Simulation summary

Im$\bar{3}$m Fe(110)/Fm$\bar{3}$m MgO(100) Schottky contact, lattice match 2 by r²SCAN+rVV10 with HSE06 band edges (remark: this method failed a lab check: a barrier's change between two metals on one substrate) → electron barrier 3.25 eV, hole barrier 3.44 eV [measured: Fe on MgO: Schottky barrier for electrons 3.83 eV (from measured valence offset and MgO gap 7.83 eV, XPS core-level), Schottky barrier for holes 4 eV (insulating MgO film, Fermi level to MgO valence band, XPS core-level)]
Pm$\bar{3}$m YbPd(110)/P$\bar{4}$m2 HgCdTe$_{2}$(100) [zincblende (110)] Schottky contact by r²SCAN+rVV10 with HSE06 band edges (remark: this method failed a lab check: a barrier's change between two metals on one substrate) → electron barrier -0.519 eV, hole barrier 0.951 eV
Ti$_{3}$C$_{2}$Cl$_{2}$ contact to 1L-MoSe$_{2}$ by r²SCAN+rVV10 with HSE06 band edges (remark: this method failed a lab check: a barrier's change between two contacts, against spectra) → electron barrier 0.810 eV, hole barrier 0.996 eV
P6$_{3}$/mmc Mg(10$\bar{1}$0)/I4/mmm Nd$_{2}$O$_{2}$Te(103) Schottky contact by r²SCAN+rVV10 with HSE06 band edges (remark: this method failed a lab check: a barrier's change between two metals on one substrate; 4f levels left out) → electron barrier 0.685 eV, hole barrier 1.49 eV
Pnnm Pd$_{2}$B(010)/Pnma YF$_{3}$(111) Schottky contact by r²SCAN+rVV10 with HSE06 band edges (remark: this method failed a lab check: a barrier's change between two metals on one substrate) → electron barrier 4.19 eV, hole barrier 6.12 eV
Fm$\bar{3}$m Al(100)/Ibam SiSe$_{2}$(010) Schottky contact by r²SCAN+rVV10 with HSE06 band edges (remark: this method failed a lab check: a barrier's change between two metals on one substrate) → electron barrier 0.595 eV, hole barrier 2.06 eV
I4/mcm W$_{2}$B(211)/Fm$\bar{3}$m GeTe(100) Schottky contact by r²SCAN+rVV10 with HSE06 band edges (remark: this method failed a lab check: a barrier's change between two metals on one substrate) → electron barrier 0.168 eV, hole barrier 0.113 eV
P4/mmm TiAlN$_{2}$(001) [rock salt (100)]/F$\bar{4}$3m BeS(110) Schottky contact by r²SCAN+rVV10 with HSE06 band edges (remark: this method failed a lab check: a barrier's change between two metals on one substrate) → electron barrier 0.751 eV, hole barrier 3.33 eV
Au/CdS(0001) metal-semiconductor junction by r²SCAN with HSE06 band edges (remark: this method failed a lab check: a barrier's change between two contacts on one III–V crystal; this method failed a lab check: a barrier's change between two nitrides or other such compounds on Si or Ge) → electron barrier 0.853 eV, hole barrier 1.31 eV [measured: Au on CdS (wurtzite): Schottky barrier for electrons 0.76 eV (n-type)]
Pt(111) bonded to rutile-structured SnO$_{2}$(101) by r²SCAN+rVV10 with HSE06 band edges → electron barrier 0.491 eV
EuSi2 on Ge(110) by r²SCAN with HSE06 band edges → electron barrier 0.660 eV, hole barrier -0.00751 eV
P4/mmm MnGa(110)/P6/mmm Li$_{3}$N(10$\bar{1}$0) Schottky contact by r²SCAN+rVV10 with HSE06 band edges (remark: this method failed a lab check: a barrier's change between two metals on one substrate) → electron barrier 0.144 eV, hole barrier 1.86 eV
Im$\bar{3}$m V(100)/Pnma SrZrO$_{3}$(010) Schottky contact by r²SCAN+rVV10 with HSE06 band edges (remark: this method failed a lab check: a barrier's change between two metals on one substrate) → electron barrier 1.40 eV, hole barrier 3.90 eV
Cmcm ZrSi$_{2}$(010)/Fd$\bar{3}$m Ge(100) Schottky contact by r²SCAN+rVV10 with HSE06 band edges (remark: this method failed a lab check: a barrier's change between two metals on one substrate) → electron barrier 0.610 eV, hole barrier 0.0611 eV
Fm-3m TbAs(100) on P21/c HfO2(111) by r²SCAN+rVV10 with HSE06 band edges (remark: this method failed a lab check: a barrier's change between two metals on one substrate; 4f levels left out) → electron barrier 1.53 eV, hole barrier 4.13 eV
Fm$\bar{3}$m Pt(100)/Ia$\bar{3}$d Y$_{3}$Al$_{5}$O$_{12}$(100) Schottky contact by r²SCAN+rVV10 with HSE06 band edges (remark: this method failed a lab check: a barrier's change between two metals on one substrate) → electron barrier 2.77 eV, hole barrier 3.48 eV
Pd(111) on LaAlO3(10−14) (rhombohedral perovskite structure) by r²SCAN+rVV10 with HSE06 band edges → electron barrier 2.17 eV
Sb on InAs(110) by r²SCAN with HSE06 band edges (remark: this method failed a lab check: a barrier's change between two contacts on one III–V crystal; this method failed a lab check: a barrier's change between two nitrides or other such compounds on Si or Ge) → electron barrier -0.538 eV, hole barrier 0.787 eV
Cmcm Zr$_{3}$AlN(001)/R$\bar{3}$m MgCN$_{2}$(01$\bar{1}$2) Schottky contact by r²SCAN+rVV10 with HSE06 band edges (remark: this method failed a lab check: a barrier's change between two metals on one substrate) → electron barrier 1.52 eV, hole barrier 3.50 eV
neodymium(0001) contact on barium hexafluorostannate (11-20) by r²SCAN+rVV10 with HSE06 band edges (remark: this method failed a lab check: a barrier's change between two metals on one substrate; 4f levels left out) → electron barrier 0.693 eV, hole barrier 7.06 eV
P6$_{3}$/mmc Ti$_{2}$InN(0001)/F$\bar{4}$3m AlP(110) Schottky contact by r²SCAN+rVV10 with HSE06 band edges (remark: this method failed a lab check: a barrier's change between two metals on one substrate) → electron barrier 0.322 eV, hole barrier 1.94 eV
Pm$\bar{3}$m BaNbO$_{3}$(100)/Fm$\bar{3}$m CaSe(100) Schottky contact by r²SCAN+rVV10 with HSE06 band edges (remark: this method failed a lab check: a barrier's change between two metals on one substrate) → electron barrier 1.19 eV, hole barrier 1.66 eV
P6$_{3}$/mmc Ti$_{2}$AlN(0001)/P$\bar{6}$m2 InSe(0001) Schottky contact by r²SCAN+rVV10 with HSE06 band edges (remark: this method failed a lab check: a barrier's change between two metals on one substrate) → electron barrier 0.588 eV, hole barrier 0.513 eV
Fm$\bar{3}$m Au(110)/I$\bar{4}$2d MgGeAs$_{2}$(110) Schottky contact by r²SCAN+rVV10 with HSE06 band edges (remark: this method failed a lab check: a barrier's change between two metals on one substrate) → electron barrier 0.724 eV, hole barrier 0.789 eV
Cr(110) on MgF2(101) (rutile structure) by r²SCAN+rVV10 with HSE06 band edges → electron barrier 2.85 eV
Sm on CdTe(001) by r²SCAN with HSE06 band edges (remark: this method failed a lab check: a barrier's change between two contacts on one III–V crystal; this method failed a lab check: a barrier's change between two nitrides or other such compounds on Si or Ge; 4f levels left out) → electron barrier -0.200 eV, hole barrier 1.44 eV
TaN(110) contact to 1L-GeS by r²SCAN+rVV10 with HSE06 band edges (remark: the sheet didn't stay whole; this method failed a lab check: a barrier's change between two contacts, against spectra) → electron barrier 0.999 eV, hole barrier 1.40 eV
Ta on ZnS(110) by r²SCAN with HSE06 band edges (remark: this method failed a lab check: a barrier's change between two contacts on one III–V crystal; this method failed a lab check: a barrier's change between two nitrides or other such compounds on Si or Ge) → electron barrier 0.814 eV, hole barrier 2.54 eV [measured: Ta on ZnS: Schottky barrier for electrons 1.1 eV (300 K, n-type, highest reported value)]
Pt(001) bonded to B-type pentoxide-structured Ta$_{2}$O$_{5}$(111) by r²SCAN+rVV10 with HSE06 band edges → electron barrier 1.73 eV [measured: Pt on Ta2O5: Schottky barrier for electrons 0.7 eV (film, in Pt/Ta2O5/HfO2-x/Ti memristor stack)]
Cmcm YSi(001)/Pm$\bar{3}$m SrZrO$_{3}$(100) Schottky contact, lattice match 2 by r²SCAN+rVV10 with HSE06 band edges (remark: this method failed a lab check: a barrier's change between two metals on one substrate) → electron barrier 1.03 eV, hole barrier 3.82 eV
Fm$\bar{3}$m Pd(100)/Fd$\bar{3}$m Si(100) Schottky contact by r²SCAN+rVV10 with HSE06 band edges (remark: this method failed a lab check: a barrier's change between two metals on one substrate) → electron barrier 0.686 eV, hole barrier 0.430 eV [measured: Pd on Si: Schottky barrier for electrons 0.77 eV (300 K, n-type, approximate), Schottky barrier for holes 0.38 eV (p-type)]
R$\bar{3}$m PtCoO$_{2}$(01$\bar{1}$2)/F$\bar{4}$3m TaRuSb(110) Schottky contact by r²SCAN+rVV10 with HSE06 band edges (remark: this method failed a lab check: a barrier's change between two metals on one substrate) → electron barrier 0.620 eV, hole barrier 0.627 eV